With HSE12, we obtain for In6Au2AgNi3 (R-3, #148) (+4.5% equibiaxial strain in (0001)) a density of states within about 0.4 eV of the Fermi level of 0.357 states/eV per atom, an energy relative to the unstrained cell of 35.20 meV/atom and a mean in-plane stress, positive in tension of 5.682 GPa.
With DFT-PBEsol, we obtain for Sc3In3Sn2GeAl3 (P-1, #2) a density of states within about 0.4 eV of the Fermi level of 0.439 states/eV per atom, a shear modulus (Hill average) of 32.57 GPa, a Young's modulus (Hill average) of 85.42 GPa, a highest zone-centre vibration of the computed cell of 249.5 cm⁻¹, an energy of mixing from ScInSnAl and ScInGeAl in the Pmmm structure of 5.017 meV/atom and a Poisson's ratio (Hill average) of 0.311.
With DFT-PBEsol, we obtain for RuAl5 (I4/mcm) (on the lattice of CoAl5) a density of states within about 0.4 eV of the Fermi level of 0.417 states/eV per atom.
With DFT (LDA), we obtain for Mo3TiSe2Te6 (P3m1, #156) (-1% uniaxial strain parallel to [1-100]) a density of states within about 0.4 eV of the Fermi level of 0.327 states/eV per atom.
With DFT (LDA), we obtain for Pd2Zr (Fmmm, #69) a density of states within about 0.4 eV of the Fermi level of 0.568 states/eV per atom.
Calculations on In3NPSb (P1, #1) with DFT-HSE06 yield a density of states within about 0.4 eV of the Fermi level of 0.069 states/eV per atom.
Calculations on GaAlPt2 (P4/mmm, #123) with DFT-PBEsol yield a density of states within about 0.4 eV of the Fermi level of 0.419 states/eV per atom and a highest zone-centre vibration of the computed cell of 255.3 cm⁻¹.
Calculations on indium bismuthide (InBi) (P4/nmm, #129) with DFT-PBEsol yield a density of states within about 0.4 eV of the Fermi level of 0.353 states/eV per atom.
With DFT-PBEsol, we obtain for HfMoN2 (P-6m2) a density of states within about 0.4 eV of the Fermi level of 0.447 states/eV per atom and a highest zone-centre vibration of the computed cell of 625.2 cm⁻¹.
Calculations on B2 ruthenium aluminide (Pm-3m, #221) with revTPSS yield a density of states within about 0.4 eV of the Fermi level of 0.774 states/eV per atom.
Experimentally, Mn2YSi2 (I4/mmm) has an ordered moment of 2.4 μB (for Mn). Calculations on Mn2YSi2 (Fmmm, #69) with DFT-r2SCAN yield a density of states within about 0.4 eV of the Fermi level of 0.538 states/eV per atom, a spin polarisation near the Fermi level of -25.49 % and a largest spin moment on one atom of 2.452 μB.
Calculations on Zn2Ni3CoSc6 (I4mm, #107) ((001) biaxial strain, ε_∥ = +1.6%, ε_⊥ = 0) with DFT-PBEsol yield a density of states within about 0.4 eV of the Fermi level of 0.710 states/eV per atom, an energy relative to the unstrained cell of 6.271 meV/atom and a mean in-plane stress, positive in tension of 3.797 GPa.
With r²SCAN+D3(BJ), we obtain for PtSnHf2Se8 (P2/m, #10) (+2.4% strain along the [100] axis, no transverse cell relaxation) a density of states within about 0.4 eV of the Fermi level of 0.217 states/eV per atom, an energy relative to the unstrained cell of 4.044 meV/atom and a uniaxial stress, positive in tension of 2.212 GPa.
Calculations on AgMn2Nb3 (P4/mmm, #123) with BLYP yield a density of states within about 0.4 eV of the Fermi level of 0.791 states/eV per atom.
Calculations on GaIn5S8 (I-4, #82) (4 GPa) with HISS yield a density of states within about 0.4 eV of the Fermi level of 0.184 states/eV per atom.
Calculations on Ni2Co2Mn (C2/m, #12) with DFT-r2SCAN yield a density of states within about 0.4 eV of the Fermi level of 0.814 states/eV per atom, a spin polarisation near the Fermi level of -62.55 % and a largest spin moment on one atom of 3.539 μB.
Calculations on AuPtCaSr (C2, #5) with DFT-HSE06 yield a density of states within about 0.4 eV of the Fermi level of 0.317 states/eV per atom.
With HISS, we obtain for Ta3W2Mo (Cmmm) a density of states within about 0.4 eV of the Fermi level of 0.541 states/eV per atom and a highest zone-centre vibration of the computed cell of 245.4 cm⁻¹.
Calculations on Co2NiSi3P6 (C2) (at 8 GPa) with BEEF-vdW yield a density of states within about 0.4 eV of the Fermi level of 0.470 states/eV per atom.
Calculations on V4Ta2N3 (C2/m, #12) with DFT-PBEsol yield a density of states within about 0.4 eV of the Fermi level of 0.589 states/eV per atom, a shear modulus (Hill average) of 143.5 GPa, a Young's modulus (Hill average) of 368.9 GPa, a highest zone-centre vibration of the computed cell of 723.1 cm⁻¹, an energy of mixing from Ta2N and V2N in the P-31m structure of 43.33 meV/atom and a Poisson's ratio (Hill average) of 0.285.
Calculations on Pd6CuAu2Zn3 (Cmmm) with vdW-DF2 yield a density of states within about 0.4 eV of the Fermi level of 0.287 states/eV per atom.
Calculations on Nb2Ni4Al3Ge3 (I4/mmm) (at 20 GPa) with DFT (LDA) yield a density of states within about 0.4 eV of the Fermi level of 0.333 states/eV per atom.
With DFT-HSE06, we obtain for Pd4HfLu3 (Cm, #8) a density of states within about 0.4 eV of the Fermi level of 0.454 states/eV per atom and an energy of mixing from LuPd and HfPd in the Cmcm structure of 17.00 meV/atom.
With optB88-vdW, we obtain for NbTa2Si2 (P4/mbm, #127) a density of states within about 0.4 eV of the Fermi level of 0.562 states/eV per atom and an energy of mixing from Nb3Si2 and Ta3Si2 in the P4/mbm structure of 15.78 meV/atom.